DFT results

amorphous InGaZnO4, O atom (bonded to 1 Ga and 3 Zn; 3.40 Å from the defect) at an O vacancy (charge 0; the missing O was bonded to 3 In and 1 Zn; nearest metals In at 1.5 Å, In at 2.0 Å, In at 2.4 Å, Zn at 2.5 Å and Zn at 3.1 Å); r²SCAN (remark: not checked against measurements; a learned potential made the glass; with the core hole its sign may differ); initial-state O 1s binding-energy shift (relative to its element's mean in the defect-free film) 0.49 eV; initial-state O 1s binding-energy shift (relative to the same atom without the defect) 0.06 eV